Computed values

compound  symmetry  functional  result
CdGaWO5  C2/c  r2SCAN+U  effective density of valence states at 300 K 9.9e+19 per cm³; distance to the next valence band of its spin 0.32 eV; distance to the valence top of the other spin 1.96 eV
Fr2EuBr4  I4/mmm  r2SCAN+rVV10  effective density of valence states at 300 K 1.8e+21 per cm³; distance to the next valence band of its spin 0.00 eV
C12H11Cl2MnN5O  Cc  r2SCAN+rVV10  effective density of valence states at 300 K 9.3e+20 per cm³; distance to the next valence band of its spin 0.00 eV; distance to the valence top of the other spin 1.33 eV
FeV3(PO4)6  R3  r2SCAN+U  effective density of valence states at 300 K 5.3e+20 per cm³; distance to the next valence band of its spin 0.00 eV; distance to the valence top of the other spin 0.10 eV
FeV2Se4  Cm  r2SCAN  effective density of valence states at 300 K 7.1e+19 per cm³; distance to the next valence band of its spin 0.11 eV; distance to the valence top of the other spin 0.08 eV
Na5VCl8  Cmmm  r2SCAN+U+rVV10  effective density of valence states at 300 K 3.2e+20 per cm³; distance to the next valence band of its spin 0.00 eV; distance to the valence top of the other spin 0.83 eV
Sr2RhPuO6  P2_1/c  r2SCAN  effective density of valence states at 300 K 9.8e+19 per cm³; distance to the next valence band of its spin 0.00 eV; distance to the valence top of the other spin 0.20 eV
SrCrF6  Fm-3m  r2SCAN+U  effective density of valence states at 300 K 1.3e+21 per cm³; distance to the next valence band of its spin 0.00 eV; distance to the valence top of the other spin 1.50 eV
NpAm6O12  R-3  r2SCAN  effective density of valence states at 300 K 5.6e+20 per cm³; distance to the next valence band of its spin 0.02 eV; distance to the valence top of the other spin 2.85 eV
Co2OF3  Imma  r2SCAN+U  effective density of valence states at 300 K 7.8e+20 per cm³; distance to the next valence band of its spin 0.03 eV; distance to the valence top of the other spin 0.03 eV
Rh(Se2O5)(SeO4)  Cc  r2SCAN  effective density of valence states at 300 K 3.1e+20 per cm³; distance to the next valence band of its spin 0.10 eV; distance to the valence top of the other spin 0.12 eV
Na2ZnMn2O6  C2/m  r2SCAN+U  effective density of valence states at 300 K 3.2e+20 per cm³; distance to the next valence band of its spin 0.08 eV; distance to the valence top of the other spin 0.19 eV
Fr2VCl6  I4/mmm  r2SCAN+U+rVV10  effective density of valence states at 300 K 3.3e+20 per cm³; distance to the next valence band of its spin 0.36 eV; distance to the valence top of the other spin 0.42 eV
Li5Fe5Si7O24  P1  r2SCAN+U  effective density of valence states at 300 K 2.3e+20 per cm³; distance to the next valence band of its spin 0.16 eV; distance to the valence top of the other spin 0.18 eV
RbMnScF6  P312  r2SCAN+U  effective density of valence states at 300 K 1.9e+21 per cm³; distance to the next valence band of its spin 0.00 eV; distance to the valence top of the other spin 2.95 eV
Cs3Mn3V4O16  P-1  r2SCAN+U  effective density of valence states at 300 K 3.7e+20 per cm³; distance to the next valence band of its spin 0.34 eV; distance to the valence top of the other spin 1.49 eV
WSb3(PO4)6  R3  r2SCAN+U  effective density of valence states at 300 K 6.1e+20 per cm³; distance to the next valence band of its spin 0.70 eV; distance to the valence top of the other spin 0.77 eV
TlVHCl6  P1  r2SCAN+U+rVV10  effective density of valence states at 300 K 1e+20 per cm³; distance to the next valence band of its spin 0.65 eV; distance to the valence top of the other spin 0.56 eV
CsReF6  R-3  r2SCAN  effective density of valence states at 300 K 3.1e+21 per cm³; distance to the next valence band of its spin 0.00 eV
Na3Mn3GeO8  C2/m  r2SCAN+U  effective density of valence states at 300 K 3.4e+20 per cm³; distance to the next valence band of its spin 0.03 eV; distance to the valence top of the other spin 0.18 eV
MgMoF5  P21/c  r2SCAN+U  effective density of valence states at 300 K 1e+21 per cm³; distance to the next valence band of its spin 0.00 eV; distance to the valence top of the other spin 2.90 eV
Li8CrS6  P6_3cm  r2SCAN  effective density of valence states at 300 K 1.1e+20 per cm³; distance to the next valence band of its spin 0.02 eV; distance to the valence top of the other spin 0.56 eV
Mn2O(PO4)  Pnma  r2SCAN+U  effective density of valence states at 300 K 1.2e+20 per cm³; distance to the next valence band of its spin 0.00 eV; distance to the valence top of the other spin 1.67 eV
Fr2MoCl6  Fm-3m  r2SCAN+U+rVV10  effective density of valence states at 300 K 3.1e+20 per cm³; distance to the next valence band of its spin 0.03 eV; distance to the valence top of the other spin 0.67 eV
RaNiIO6  P312  r2SCAN  effective density of valence states at 300 K 1.8e+20 per cm³; distance to the next valence band of its spin 0.88 eV; distance to the valence top of the other spin 0.58 eV
ScGaCr2O6  R3  r2SCAN+U  effective density of valence states at 300 K 7.6e+20 per cm³; distance to the next valence band of its spin 0.02 eV; distance to the valence top of the other spin 1.35 eV
Mn(H2SO4)2(HSO4)2  P21/c  r2SCAN+U+rVV10  effective density of valence states at 300 K 4.3e+20 per cm³; distance to the next valence band of its spin 0.00 eV; distance to the valence top of the other spin 1.38 eV
Rb3NaU3S8  R-3m  r2SCAN+rVV10  effective density of valence states at 300 K 6.3e+20 per cm³; distance to the next valence band of its spin 0.00 eV; distance to the valence top of the other spin 1.45 eV
CaLaFeMoO6  Pc  r2SCAN+U  effective density of valence states at 300 K 1.9e+20 per cm³; distance to the next valence band of its spin 0.00 eV; distance to the valence top of the other spin 1.22 eV
Mg2Cr3O8  P6_3mc  r2SCAN+U  effective density of valence states at 300 K 5.4e+20 per cm³; distance to the next valence band of its spin 0.00 eV; distance to the valence top of the other spin 1.07 eV
FrZnVP6O18  P1  r2SCAN+U  effective density of valence states at 300 K 7.2e+20 per cm³; distance to the next valence band of its spin 0.02 eV; distance to the valence top of the other spin 1.15 eV
K2Co(CO3)2·4H2O  P2_1/c  r2SCAN+U+rVV10  effective density of valence states at 300 K 1.1e+21 per cm³; distance to the next valence band of its spin 0.00 eV; distance to the valence top of the other spin 0.11 eV